Simulation summary

HSE06 gives the InSb2Se (010) surface (P-1) (14.0 Å film) an ionization potential of 5.01 eV.
HSE06 gives the (001) surface of orthorhombic CaZrO3 (Pnma) (8.3 Å film) an ionization potential of 6.85 eV.
LDA predicts that a two-dimensional structure of Sc2BiSbTe6 (Cm) (1 layer) (remark: doubtful) has an ionization potential of 5.48 eV.
HSE06@PBE gives the MgInBr3 (001) surface (Pnma) (22.7 Å film) an ionization potential of 6.15 eV.
HSE06 gives the wolframite-type ScTaO4 (110) surface (3.7 Å film) an ionization potential of 7.93 eV.
r2SCAN+D3(BJ) predicts that a two-dimensional structure of TiSnPtS6 (R3) (1 layer) (remark: doubtful) has an ionization potential of 6.81 eV.
GGA-PBEsol predicts that the MgTiO3 (100) surface (P-1) (15.1 Å film) has an ionization potential of 5.61 eV.
HSEsol+SOC predicts that the RbLi2InCl6 (11-20) surface (R-3) (12.7 Å film) has an ionization potential of 8.26 eV.
rev-vdW-DF2 predicts that the K3LaBr6 (11-20) surface (R-3) (8.2 Å film) has an ionization potential of 6.25 eV.
MS-B86bl predicts that the ordered InAs0.5Sb0.5 (110) surface (I-42d) (6.7 Å film) has an ionization potential of 4.67 eV.
HSE12 predicts that a two-dimensional structure of SbSe2 (C2/m) (2 layers) has an ionization potential of 5.59 eV.
SCAN predicts that the LiNbO3-type MgSnO3 (11-20) surface (10.5 Å film) has an ionization potential of 7.07 eV.
HSE06+D3(BJ) gives a two-dimensional structure of CaPS3 (C2/m) (1 layer) an ionization potential of 7.61 eV.
WC gives the Sc2S3 (010) surface (C2/c) (16.3 Å film) an ionization potential of 5.60 eV.
HSE06 predicts that the ordered Mg0.4Cd0.2Zn0.4S (100) surface (I-4m2) (5.9 Å film) has an ionization potential of 6.61 eV.
r²SCAN gives the ordered Ge0.4Si0.6 (110) surface (C2/c) (9.4 Å film, hydrogen-capped) an ionization potential of 4.89 eV.
HSE12s gives the HfO2 (100) surface (Pmn21) (8.5 Å film) an ionization potential of 6.38 eV.
HISS gives a sheet of ScAgP2Se6 (P-31c) (4 layers) (remark: doubtful: the cell may not be fully relaxed) an ionization potential of 6.70 eV.
sX-LDA predicts that a two-dimensional structure of ordered MoTeSe0.5S0.5 (remark: doubtful) has an ionization potential of 5.60 eV.
r²SCAN predicts that the ferroelectric orthorhombic ZrO2 (110) surface (7.3 Å film) has an ionization potential of 6.01 eV.
GGA-PBEsol predicts that the neutral fluorine vacancy (VF) (site 2 of 3) in a sheet of AuCoF6 (32-atom cell) (remark: doubtful) has an ionization potential of 7.48 eV.
PBEsol+D3(BJ) predicts that the ordered CuIn0.5Al0.5Te2 (100) surface (I-4) (9.1 Å film) has an ionization potential of 4.67 eV.
HSE03 predicts that the ordered Sc0.2In0.6Al0.2N (100) surface (Imm2) (3.4 Å film) has an ionization potential of 4.95 eV.
HSE06+D3(BJ) predicts that a two-dimensional structure of CuSe2Cl (P21/c) (1 layer) has an ionization potential of 6.35 eV.
r2SCAN+D3(BJ)-ATM predicts that the SrZn2F6 (11-20) surface (P-31m) (5.3 Å film) has an ionization potential of 8.27 eV.
LDA predicts that the (11-20) surface of InSiO3 (P-31m) (4.8 Å film) has an ionization potential of 7.28 eV.
r²SCAN predicts that the Cs2NaFeCl6 double perovskite (110) surface (7.3 Å film) has an ionization potential of 6.71 eV.
rev-vdW-DF2 predicts that the ordered ZnS0.25Se0.5Te0.25 (11-20) surface (R3m) (8.0 Å film) has an ionization potential of 5.66 eV.
r2SCAN+rVV10 gives a two-dimensional structure of InSbSe (Pm) (2 layers) (remark: doubtful) an ionization potential of 4.86 eV.
HSEsol gives the Ca2PdH4 (100) surface (I4/mmm) (7.0 Å film) an ionization potential of 3.51 eV.
r²SCAN predicts that a film, in (001) orientation, of RbAgS3 (about 10 Å thick (on the ordered crystal's own axes), with O for the outermost S) has an ionization potential of 4.16 eV.
r2SCAN+D3(BJ) predicts that a two-dimensional structure of Bi5SbS2Te7 (Cm) (1 layer) has an ionization potential of 5.62 eV.